Computed values

crystal  space group  system  functional  remark  result  experimental value
WMoGeSi3  Amm2  (010) surface, 6.9 Å film  r²SCAN  -  density of states within about 0.2 eV of the Fermi energy 0.598 states/eV per atom  -
ZrHfSiGeO8  I-4m2  -  GGA-PBE  doubtful  m_e* 1.60 m_e  -
beta-aluminium fluoride  -  neutral fluorine vacancy (VF) (site 4 of 4), 24-atom cell  GGA-PBE  -  computed largest energy gap near the Fermi level 4.609 eV; computed HOMO-LUMO energy gap ΔE_HL 1.086 eV  undoped AlF3 (R-3c): band gap 11.0 eV (approximate value)
Ga4NPAs2  I-4  -  GGA-PBEsol  -  computed largest energy gap near the Fermi level 0.411 eV; computed HOMO-LUMO energy gap ΔE_HL 0.411 eV  -
ZrSiC2  Cm  -  PET-MAD-S 1.6 (machine-learned potential)  -  Debye temperature from elastic constants 502.4 K  -
YOI  P4/nmm  sheet, 3 layers  SevenNet-l3i5+D3(BJ) (machine-learned potential)  -  energy of cleavage 0.3 J/m²  -
potassium fluoride(001)  Fm-3m  10.8 Å film  PBE+D4  -  computed E_g^dir 5.285 eV  bulk KF (Fm-3m): band gap 11.0 eV
PtSn2ZrSe8  P2/m  2D sheet, 2 layers  r2SCAN+D3(BJ)  -  avg. NN distance r_NN 2.581 Å; thickness t measured between outermost atomic centres 9.386 Å; mean layer spacing 6.218 Å  -